crystal & space group & case & theory & remark & density of states within about 0.4 eV of the Fermi level [states/eV per atom] \\
\hline
Sc5GaTe4 & I4/m & neutral Te vacancy, 30-atom cell & HISS & - & 0.405 \\
TaMo3Se8 & P-6m2 & - & r2SCAN+D3(BJ) & - & 0.195 \\
ScHfIrRh & F-43m & neutral Rh monovacancy, 32-atom supercell & HSE06 & - & 0.422 \\
AuSb4Te7 & P-3m1 & substitutional Bi impurity at the Sb site (site 2 of 2), 1 of 12 replaced & vdW-DF2 & doubtful: the cells may differ in a second way, such as a distortion that only some of them made, so their differences needn't come from the stated change & 0.470 \\